Ga2 In1 Mn3 Ni6 [#164], (0001)-plane biaxial strain: -2.4%; PBEsol; magnetization M: 1.0 Bohr magnetons per atom
Mg7V [Fm-3m]; r2SCAN+rVV10 (remark: not the ground state); magnetization M: 0.4 Bohr magnetons per atom